Calculated properties

Task: estimate the LDA result for an ultrathin sheet of NbTe4W [Pmn21] (N = 4 layers).
Answer: DOS near E_F (about ±0.2 eV) 0.393 states/eV per atom

Task: estimate the LDA result for the (11-20) facet of WC-type niobium mononitride (film thickness 10.3 Å).
Answer: DOS near E_F (about ±0.2 eV) 0.445 states/eV per atom

Task: estimate the PW91 result for the (100) surface of Pt4Pd [C2/m] (12.0 Å film).
Answer: DOS near E_F (about ±0.2 eV) 1.813 states/eV per atom

Q: What does WC give for the (101) facet of BRe2 [I4/mcm] (film thickness 8.7 Å)?
A: The DOS near E_F (about ±0.2 eV) is 0.645 states/eV per atom.

Task: estimate the GGA-PBE result for the (11-20) surface of HfNbCrN3 [P3m1] (9.5 Å film) (remark: doubtful).
Answer: DOS near E_F (about ±0.2 eV) 0.523 states/eV per atom

Task: estimate the GGA-PBEsol result for Ge2SbTa [R3m].
Answer: DOS near E_F (about ±0.2 eV) 0.545 states/eV per atom and Fermi velocity averaged over the Fermi surface 3.870 10⁵ m/s

Task: estimate the GGA-PBEsol result for AlTh2 [I4/mcm].
Answer: DOS near E_F (about ±0.2 eV) 0.992 states/eV per atom, G_VRH 28.89 GPa, Hill-averaged Young's modulus 76.54 GPa, single-crystal elastic constant C11 103.0 GPa, single-crystal elastic constant C12 52.86 GPa and single-crystal elastic constant C13 64.55 GPa

Q: What does LDA (VWN) give for a film with its surfaces parallel to the (111) planes of Au3Pd (roughly 9 Å in thickness, outermost Au sites occupied by Cu) (remark: doubtful)?
A: The DOS near E_F (about ±0.2 eV) is 0.356 states/eV per atom.